Calculated properties

| Crystal | Symmetry | System | Theory | Remark | Result |
|---|---|---|---|---|---|
| BaU2Te4 | Cmcm | - | DFT (PBE) | - | cell volume per atom 36 Å^3/atom |
| Ni3Ga3SnGe2 | P3m1 | - | r2SCAN meta-GGA | - | net spin moment 0.0 μB/atom |
| Th2Fe2Co15 | R-3m | - | r2SCAN meta-GGA | - | largest local moment 2.92 μ_B; saturation magnetization 1.36 T; abs((N_↑ − N_↓)/(N_↑ + N_↓)) at EF 60 %; lowest energy among non-FM spin configurations, referenced to FM 112 meV per magnetic atom |
| CuVO2 | C2/c | - | r²SCAN+U | - | E_f -1.8 eV atom⁻¹ |
| Ni4Mn5F18 | P321 | - | HSE06 hybrid DFT | - | net spin moment 0.6 μB/atom |
| CsLa2I5 | I4/mcm | compare: mixture | PBE against the same mixture | - | PBE decomposition energy Ed (compound minus competing-phase mixture) 40 meV/atom |
| NbMnSb | F-43m | - | DFT (PBE) | - | density ρ 8.07 g/cm³; signed distance to the hull of all other phases (positive above) 90 meV/atom; cohesion energy 4.64 eV atom⁻¹; DOS at the Fermi level 0.42 per eV per atom |
| Mg2RuPt | Fm-3m | - | r2SCAN meta-GGA | - | E_f -0.4 eV atom⁻¹ |
| Cs2CuF4 | P21/c | - | r²SCAN+rVV10 | - | density ρ 4.66 g/cm³; signed distance to the hull of all other phases (positive above) 72 meV/atom; cohesion energy 3.84 eV atom⁻¹ |
| RbNa2FeF6 | Fm-3m | - | r²SCAN+U | - | cell volume per atom 18 Å^3/atom |
| Fe4Cu2Be9Si3 | C2 | - | r2SCAN meta-GGA | - | cell volume per atom 9 Å^3/atom |
| Ti3Pt3Ge2Si | P3m1 | - | r2SCAN meta-GGA | - | calculated smallest valence-to-conduction band separation at the same k-point 1.58 eV |
| AgCo3CrSe5 | Pm | - | r2SCAN meta-GGA | - | E_f -0.4 eV atom⁻¹ |
| Ra2TiReO6 | P-3m1 | - | r²SCAN+U | - | E_f -2.8 eV atom⁻¹ |
| RbLuBeF6 | P21/m | - | HSE06 hybrid DFT | - | calculated smallest valence-to-conduction band separation at the same k-point 9.93 eV |
| LuMgPt2 | Fm-3m | - | r2SCAN meta-GGA | - | bulk modulus 129 GPa |
| Mg2PoTe | P-6m2 | - | r²SCAN+rVV10 | - | E_f -0.9 eV atom⁻¹ |
| BaFe2N3 | Cmc21 | - | r2SCAN meta-GGA | the magnetic order is undecided | largest local moment 3.01 μ_B; saturation magnetization 0.14 T; abs((N_↑ − N_↓)/(N_↑ + N_↓)) at EF 77 %; lowest energy among non-FM spin configurations, referenced to FM -440 meV per magnetic atom |
| FePdF6 | C2/c | - | r²SCAN+U | - | density ρ 3.16 g/cm³; signed distance to the hull of all other phases (positive above) 63 meV/atom |
| tetragonal RbCrF3 perovskite | I4/mcm | - | HSE06 hybrid DFT | - | decrease in HSE06 Eg on switching to the FM configuration 0.72 eV; HSE06 electronic gap with all magnetic moments aligned parallel 3.23 eV |
| CdCrO4 | I4_1/amd | - | DFT (PBE) | - | net spin moment 0.0 μB/atom |
| Pt6Ga2Al7 | R-3 | - | DFT-LDA | - | density ρ 10.64 g/cm³; DOS at the Fermi level 0.17 per eV per atom |
| NaLiBeF4 | P6_3 | - | r2SCAN meta-GGA | - | calculated smallest valence-to-conduction band separation at the same k-point 7.32 eV |
| Cs2Ti3Te6 | P-31m | - | r2SCAN meta-GGA | - | E_f -1.0 eV atom⁻¹ |